1. Sc7Ge2Te2 [Imm2, No. 44], (0 1 0) surface, 6.9 Å thick layer: optB88-vdW work function 4.0 eV
2. AuSnAs [P3m1, No. 156], (11-20) surface, 7.8 Å thick layer: HSE06 work function 4.6 eV
3. CoPt3Ni2 [C2/m, No. 12], (1 0 0) surface, 12.9 Å thick layer: r2SCAN work function 5.0 eV
4. MgRh2Bi4 [R-3m, No. 166], (10-11) surface, 11.6 Å thick layer: HISS work function 4.2 eV
5. MgIn2 [Cm, No. 8], (0 1 0) surface, 6.7 Å thick layer: HSE06 work function 3.9 eV
6. FePt2 [P63/mmc], (11-20) surface, 8.6 Å film: PBEsol work function 5.3 eV
7. SrMg5In6 [Cmmm, No. 65], (0 1 0) surface, 7.1 Å thick layer: HSE06 work function 3.9 eV
8. Ti5Se4 [I4/m, No. 87], (1 0 1) surface, 12.9 Å thick layer: r²SCAN+D3(BJ)-ATM work function 3.5 eV
9. HfNbTi3C5 [I4mm, No. 107], (1 1 0) surface, 4.4 Å thick layer: PBEsol work function 3.7 eV
10. Hf3V2S10 [C2/m, No. 12], nanosheet, layer count 2: LDA work function 6.2 eV
11. Ag2RhCl6 [R-3, No. 148], nanosheet, 1L nanosheet: rVV10 work function 6.9 eV
12. NiFe2Se4 [C2/m], (001) surface, 10.4 Å film: PBEsol work function 4.9 eV
13. YPdBC, (100) film, about 9 Å thick (on the ordered crystal's own axes), with Rh for the outermost Pd: r2SCAN work function 3.8 eV
14. trinickel silicide (Ni3Si) [Pm-3m, No. 221], (3 1 1) surface, 5.2 Å thick layer: HSE06 work function 4.6 eV
15. FeCo3Ni2 [P3m1, No. 156], (11-20) surface, 7.4 Å thick layer: r2SCAN work function 4.2 eV
16. Ti3MoCu2 [P4/mmm], (110) surface, 4.4 Å film: PBEsol work function 4.4 eV